Task: estimate the HSE06 on r²SCAN geometries result for an O atom (neighbours Ga at 1.89 Å (which has 5 O), Ga at 1.92 Å (4 O), Zn at 1.93 Å (4 O); 3.53 Å from the defect) at interstitial H (charge -1; as H on metal; nearest metals Ga at 1.7 Å, Zn at 1.8 Å, Zn at 2.6 Å, In at 3.0 Å and Ga at 3.1 Å) in amorphous InGaZnO4 cooled from the melt at 270 K/ps (remark: such values missed their lab check; a learned potential made the glass; usually not the lowest form at this charge).
Answer: ¹⁷O quadrupole coupling constant (C_Q) 5.69 MHz and quadrupolar asymmetry 0.32